First-principles data

the P-decorated (11-23)[1-100] symmetric tilt grain boundary in hcp Ru (1.21 solutes per nm² of boundary) was studied in RPBE (remark: the same calculation in r2SCAN missed its lab check), where its energy change on moving the solute from its most stable bulk Ru site to the most stable segregation site (negative if bound) equals -1.61 eV.